Computed values

With SevenNet-0 (machine-learned potential), we obtain for K2Ca2BiAs (P4mm, no. 99) a bulk modulus B of 19 GPa.
Calculations on SrBaMgPAs (Cmc21) with GGA-PBEsol yield a bulk modulus B of 40 GPa.